Calculated properties

[B2GP-PLYP-D3(BJ)//ωB97X-D3(BJ)] gaseous Si(nPr)(OMe)3, name: trimethoxy(propyl)silane (remark: not checked against measurements): ionisation energy (vertical) = 9.86 eV, adiabatic IP = 8.87 eV
[HSE06 on r²SCAN geometries] amorphous Ga-Zn oxide (Ga:Zn = 1:1), Zn atom (neighbours O at 1.88, 1.99, 2.04 and 2.13 Å; nearest metal Zn at 2.75 Å; 5.11 Å from the defect) at an O vacancy (charge +1; the missing O was bonded to 2 Ga and 1 Zn; nearest metals Zn at 1.9 Å, Ga at 2.1 Å, Ga at 2.3 Å, Ga at 3.2 Å and Zn at 3.2 Å) (remark: not checked against measurements; a learned potential made the glass; it may ionize in a larger cell; the isotropic part lacks core polarization; this form is never the stable one in HSE06): A_iso(⁶⁷Zn) = 23.3 MHz, zinc-67 principal hyperfine parameter A of smallest magnitude = 22.5 MHz, principal ⁶⁷Zn HFCC (middle in magnitude) = 23.0 MHz, largest-magnitude ⁶⁷Zn A-tensor principal component = 24.4 MHz
[PBEsol ΔSCF on r²SCAN geometries] monoclinic HfO₂ (space group P2₁/c), silicon–silicon complex (Si_Hf–Si_Hf), charge 0, atom: O with 1 Si at 1.68 Å and 2 Hf at 2.33 to 2.53 Å, 1.7 Å from the defect (remark: such values missed their lab check): O 1s XPS chemical shift vs. the equivalent site in the defect-free crystal = 0.25 eV, O 1s core-level shift with respect to the site-averaged pristine bulk value = 0.49 eV
[transition-state theory with Eckart tunneling on ωB97M-V//ωB97X-D3(BJ)] the gas-phase protolysis Ru(C2H5)Cp(CO)2 + HCl → RuCpCl(CO)2 + C2H6 (remark: this method missed its lab check on rates; one step's saddle wasn't found in DFT): log10 of the high-pressure-limit rate constant (cm³ molecule⁻¹ s⁻¹) at 100 °C = -24.3, log10 of the high-pressure-limit rate constant (cm³ molecule⁻¹ s⁻¹) at 200 °C = -22.0, log10 of the high-pressure-limit rate constant (cm³ molecule⁻¹ s⁻¹) at 300 °C = -20.5, log10 of the high-pressure-limit rate constant (cm³ molecule⁻¹ s⁻¹) at 400 °C = -19.4
[rev-vdW-DF2] pyrite-type PtP₂: maximum phonon frequency without LO-TO splitting = 501 cm^-1, zero-point energy = 0.054 eV atom⁻¹, molar vibrational entropy at 298 K (per mole of formula units) = 65.3 J/(mol K)
[CCSD(T)//ωB97X-D3(BJ)] cleavage of the SnBr₂I–Br bond in gas-phase SnBr₃I (remark: not checked against measurements): bond dissociation energy (BDE) at 0 K = 2.93 eV
[r²SCAN+rVV10//rev-vdW-DF2] surface step CH₂CHC(O)CHCCC* + O* → CH₂CC(O)CHCCC* + OH* on the (211) face of iridium (remark: the same calculation in rev-vdW-DF2 missed its lab check; the barrier may be far too high, as the path may not begin at the reactant's lowest pose): activation barrier with respect to the separately adsorbed reactants = 2.44 eV
[r²SCAN-D4//ωB97X-D3(BJ)] gas-phase reaction Si(CH3)2(N(CH3)2)2 + HOSiH2OSiH2OH → Si(CH3)2(N(CH3)2)(OSiH2OSiH2OH) + HN(CH3)2, second reactant: a molecular model of a pair of neighbouring silanols; surface modeled: silica (remark: not checked against measurements): H(products) − H(reactants) at 298 K = -99.6 kJ/mol
[B2GP-PLYP-D3(BJ)//ωB97X-D3(BJ)] reaction GaFI₂(g) + e⁻ → GaI₂⁺(g) + F(g) + 2e⁻ (remark: not checked against measurements): 0 K thermochemical threshold energy = 12.34 eV
[PBEsol on rescaled r²SCAN geometries] Mo (space group Im-3m), free-standing (100) slab, 0.47 nm thick,, 3-monolayer film, J ∥ [011], 300 K (remark: not checked against measurements): width-normalized ballistic conductance at ΔE_F = -0.2 eV = 9.63 G₀/nm, width-normalized ballistic conductance at ΔE_F = -0.1 eV = 9.64 G₀/nm, width-normalized ballistic conductance at ΔE_F = +0.1 eV = 10.3 G₀/nm, width-normalized ballistic conductance at ΔE_F = +0.2 eV = 11.3 G₀/nm
[r²SCAN+rVV10] H₂ on bare alpha-Al₂O₃(0001), molecularly adsorbed at 0.73 per nm²: d_min(H_ads-Al_surf) = 2.10 Å, largest change in H-H bond length on adsorption = 0.014 Å
[ωB97M-V//ωB97X-D3(BJ)] gaseous CoOBr2, name: dibromooxocobalt (remark: spin-contaminated): ΔE for cation relaxation from the neutral equilibrium structure to a rearranged structure = -1.71 eV
[LAK on r²SCAN geometries] InGaZnO₄ in a low-density amorphous state at 5.53 g/cm³, In atom (neighbours O at 2.12, 2.14, 2.16, 2.17 and 2.32 Å; nearest metal Zn at 3.07 Å; 5.14 Å from the defect) at an O vacancy holding one H (charge 0; as H on metal; the missing O was bonded to 4 In; nearest metals In at 2.1 Å, In at 2.2 Å, In at 2.6 Å, In at 2.7 Å and Ga at 3.6 Å) (remark: not checked against measurements; a learned potential made the glass; the isotropic part lacks core polarization; this form is never the stable one in HSE06): A_iso(¹¹⁵In) = 8.2 MHz, principal value of A(¹¹⁵In) with the smallest magnitude = 7.6 MHz, principal value of A(¹¹⁵In) with the second-largest magnitude = 7.9 MHz, A_max(¹¹⁵In) (hyperfine principal value of largest magnitude) = 9.1 MHz
[HSE06 on r²SCAN geometries] a-InGaZnO (In:Ga:Zn = 5:1:3), In atom (bonded to 5 O and 1 H; to 6 O without the defect; 2.30 Å from the defect) at an O vacancy holding one H (charge +1; as H on metal; the missing O was bonded to 2 In, 1 Ga and 1 Zn; nearest metals Ga at 2.0 Å, In at 2.3 Å, In at 2.5 Å, Zn at 2.5 Å and In at 3.4 Å) (remark: such values missed their lab check, which had only other elements; a learned potential made the glass; the sign means little, as η is near 1): ¹¹⁵In nuclear quadrupole coupling constant (C_Q) = -214 MHz
[DFT (r2SCAN)] Si (space group Fd-3m), ordered alloy formed by replacing 1 out of every 16 Si atoms with Sn, cell formula Si₁₅Sn, SG F-43m, charge 0, tensile axis [111], other σ_ij = 0 (remark: on a k-mesh that may miss the band edges): calculated band gap at 12.5% tensile strain (highest occupied to lowest unoccupied level, zero if the solute adds carriers) = 0.00 eV, calculated band gap at 15% tensile strain (highest occupied to lowest unoccupied level, zero if the solute adds carriers) = 0.00 eV, calculated band gap at 17.5% tensile strain (highest occupied to lowest unoccupied level, zero if the solute adds carriers) = 0.00 eV, calculated band gap at 20% tensile strain (highest occupied to lowest unoccupied level, zero if the solute adds carriers) = 0.00 eV, calculated band gap at 22.5% tensile strain (highest occupied to lowest unoccupied level, zero if the solute adds carriers) = 0.00 eV
[hybrid DFT (HSE06)] t-ZrO₂, sodium interstitial (remark: a lower state may be missing; a further charge may be stable; this method missed its lab check): highest stable charge q = 1 e, lowest stable defect charge state = 0.00 e